{"formula": "O vacancy adjacent to the Si(001)/SiO₂ interface in model 3", "case": "distance to interface 1 = 4.2 Å, in a-SiO₂, Si coordination number 2", "xc": "HISS", "remark": "one site in one model; shallow levels aren't counted", "stable charge across the gap of Si [e]": 0.00}